First-principles data

monoclinic zirconium molybdate [C2/c, #15], Ta(Mo) center, on 1 of 8 sublattice sites; r²SCAN; net spin magnetic moment per cell 1 μ_B; max. atomic spin moment m_s 0.702 μ_B
rhombohedral intermetallic Ba2SrZn2Ga2 [R-3m, #166], V(Sr)^× center, 28-atom supercell; r2SCAN+rVV10; DOS within ~0.4 eV of E_F 0.817 states/eV per atom
tetragonal Sc4SbTe3 [I4/mmm, #139], V(Te)^× center (site 1 of 2), 32-atom supercell; r²SCAN; DOS within ~0.4 eV of E_F 0.652 states/eV per atom
tetragonal lanthanum rhodium selenide (La3RhSe2) [I4/mmm, #139], (100) facet, 8.5 Å thick layer; PET-MAD-S 1.6 (machine-learned potential); surface energy per unit area 0.99 J m-2